Calculated properties

crystal, space group, case, functional, remark, calculated VBM–CBM gap [eV]
Pd2 Rh1 Sn3 Y3(101̄0) slab, "P6̄2m, hexagonal", 19.5 Å slab, hybrid DFT (HSE06), -, 0.0
ordered In₀.₅Ga₀.₅AlO₃(001) slab, "C2/c, monoclinic", 7.8 Å slab, hybrid DFT (HSE06), -, 2.9
Hf1 Mo8 Nb2(100) slab, "C2/m, monoclinic", 7.8 Å slab, hybrid DFT (HSE06), -, 0.0
F6 Mo1 Na1(001) slab, "Fm3̄m, cubic", 8.4 Å slab, HSE03, -, 1.9
Mo2 Nb1 Se8 Ti1, "Pmm2, orthorhombic", -, hybrid DFT (HSE06), -, 0.0
Co1 Er1 Si2, "Cmcm, orthorhombic", -, hybrid DFT (HSE06), -, 0.0
Ag1 S2(001) slab, "Pa3̄, cubic", 6.1 Å slab, BEEF-vdW, -, 0.0
As2 B4 P1 Sb1, "Cm, monoclinic", -, HISS+SOC, -, 1.7
Co2 Ni4 Zr1(101) slab, "I4/mmm, tetragonal", 7.3 Å slab, DFT-PBEsol, -, 0.0
ordered Al₂Se₁.₅S₁.₅, "Cm, monoclinic", -, DD-r2SCANH, -, 3.7
H1 N1 Sr1(110) slab, "I4mm, tetragonal", 10.6 Å slab, hybrid DFT (HSE06), -, 1.9
ordered Ta₀.₈₇₅Nb₀.₁₂₅N, "P6̄m2, hexagonal", -, HSE12s, -, 0.0
ordered Hf₀.₅Ti₀.₅N(112̄0) slab, "P6₃/mmc, hexagonal", 7.7 Å slab, r2SCAN+SOC, -, 0.0
Re1 S3 Se1 W1, "Cm, monoclinic", "2D sheet, 1L", HSE06+D3(BJ), -, 0.0
N2 Sc1 Y1(001) slab, "I4₁/amd, tetragonal", 9.3 Å slab, HISS, -, 1.7
La1 Si1 Zn1(112̄0) slab, "P6₃/mmc, hexagonal", 6.3 Å slab, r2SCAN+rVV10, -, 0.0
Cs3Na3As2, R-3m, -, hybrid DFT (HSE06), -, 0.8
Cd1 Pb3 S2 Se2(101̄0) slab, "R3̄m, rhombohedral", 3.6 Å slab, DFT (LDA), doubtful: the gap is so narrow that the bands may be crossed or inverted, 0.1
Cd1 Pb2 S5 Sn2, "R3̄m, rhombohedral", -, DFT (LDA), -, 0.2
La3Pt2NiIn3, P-62m, -, HISS, -, 0.0
N1 Sc1 Sn1 Ti1, "P6₃mc, hexagonal", -, HSEsol, -, 0.0
ordered AlP₀.₂₅As₀.₂₅Sb₀.₅, "P3m1, trigonal", -, DFT (LDA), -, 0.3
In1 Ti1(001) slab, "Pmma, orthorhombic", 10.2 Å slab, hybrid DFT (HSE06), -, 0.0
Bi3 Sc1 Se6(010) slab, "P2₁/m, monoclinic", 6.0 Å slab, hybrid DFT (HSE06), -, 1.4